First-principles data

We ran r2SCAN on the bound vacancy–phosphorus pair in metallic rhodium in No. 225 (nearest neighbors of P: 12 Rh) (remark: not checked against measurements; it has a very soft mode at the vacancy, so its vibrations are rough) and found that its vacancy trapping energy of interstitial phosphorus with zero-point correction (positive when trapping is favorable) is 2.94 eV.

We ran r2SCAN+rVV10 on rescaled r2SCAN geometries on P trapped at a vacancy of Cu in CuAl2 in I4/mcm (P next to 2 Cu and 8 Al) (remark: not checked against measurements) and found that its interstitial P–vacancy binding energy without zero-point correction (positive = attractive) is 1.29 eV and its E$_{b}$(P–vacancy) for interstitial P (positive = bound, incl. r²SCAN ZPE) is 1.31 eV.